DFT results

Within r2SCAN meta-GGA, Mn2HfSe4 (P4122, tetragonal) is found to have a hole mass (in the ab plane) of 0.66 m_e and a hole mass (along c) of 3.1 m_e. Within r2SCAN meta-GGA, MnFe4IrSi2 (P-4m2) is found to have a colour CIELAB (L*) of 79, a colour CIELAB (a*) of -2, a colour CIELAB (b*) of 0.00 and a colour CIELAB (C*) of 2. Within r2SCAN+rVV10, KCaP (P4/nmm, tetragonal) is found to have an electron density of states mass of 0.34 m_e, an effective density of conduction states at 300 K of 4.9e+18 per cm³, a distance to the next conduction band of 0.76 eV, a hole mass of 3.2 m_e, a hole density of states mass of 5.4 m_e and an effective density of valence states at 300 K of 3.2e+20 per cm³. Within r2SCAN+U, perovskite InCrO3 is found to have a mean Bader basin volume (In) of 11.4 Å³, a mean Bader basin volume (Cr) of 7.5 Å³ and a mean Bader basin volume (O) of 11.2 Å³. TlIn5S7 (P21/m, monoclinic) was studied in r2SCAN meta-GGA, where its distance to the next valence band equals 0.36 eV. Within r2SCAN meta-GGA, Y2Ga2Al (Immm, orthorhombic) is found to have a unscreened plasma energy of free electrons of 4.47 eV, a least unscreened plasma energy over polarisations of 2.83 eV, a lowest plasmon of 13.84 eV, a plasmonic quality −ε1/ε2 at 633 nm of 0.03, a sunlight absorbed by an opaque piece of 45 % and a daylight through a 10 nm film of 30 %. RbMnNpS4 (P21/m, monoclinic) was studied in r2SCAN+rVV10, where its sizes of spin moments (with spin-orbit coupling, Mn) equals 3.22 μB, its sizes of spin moments (with spin-orbit coupling, Np) equals 3.11 μB and its net spin moment (with spin-orbit coupling) equals 6.88 μB per formula unit. PbMnInCl5 (C2/c, monoclinic) was studied in r2SCAN+U+rVV10, where its largest spin moment within a sphere equals 4.34 μB. SrAg4In6 (P-6m2, hexagonal) was studied in r2SCAN meta-GGA, where its bulk modulus equals 59 GPa. Within r2SCAN meta-GGA, Ba2Ga3Ge5 (P-4m2) is found to have a mean Bader basin volume (Ba) of 26.1 Å³, a mean Bader basin volume (Ga) of 21.3 Å³ and a mean Bader basin volume (Ge) of 23.1 Å³. Within r2SCAN meta-GGA, RaAl(BO3)F2 (P-62c, hexagonal) is found to have a hole mass (in the ab plane) of 4.6 m_e and a hole mass (along c) of 23 m_e. Within r2SCAN+rVV10, C6H5N2Cl (P-1, triclinic) is found to have a nearest neighbours (H–N) of 1.07 Å, a nearest neighbours (C–H) of 1.08 Å, a nearest neighbours (C–N) of 1.16 Å, a nearest neighbours (C–C) of 1.38 Å and a nearest neighbours (H–Cl) of 1.90 Å. Ru3PdGa4 (Pmmm, orthorhombic) was studied in r2SCAN meta-GGA, where its absorption of a small sphere in water (400 to 700 nm) equals 15 μm²/μm³ and its absorption of a small sphere in water (700 to 1350 nm) equals 8.3 μm²/μm³. Within r2SCAN meta-GGA, Sc5Sn (Cmmm, orthorhombic) is found to have a plasma frequency of 2.06 eV, a rms Fermi velocity of 2.28 ×10⁵ m/s, a resistivity times mean free path of 29.4 ×10⁻¹⁶ Ω m², a lowest plasma frequency of 1.84 eV, a highest plasma frequency of 2.27 eV and a resistivity times mean free path along best axis of 24.6 ×10⁻¹⁶ Ω m². Nb6VGa (Pm-3, cubic) was studied in r2SCAN meta-GGA, where its volume equals 17.2 Å³/atom. LaPtGe2 (Cmcm, orthorhombic) was studied in r2SCAN meta-GGA, where its mean Bader basin volume (La) equals 22.2 Å³, its mean Bader basin volume (Pt) equals 23.3 Å³ and its mean Bader basin volume (Ge) equals 19.6 Å³.